Task: estimate the DFT-r2SCAN result for BVO4 in No. 82.
Answer: lowest optical phonon at the zone centre (negative if imaginary) 116.3 cm⁻¹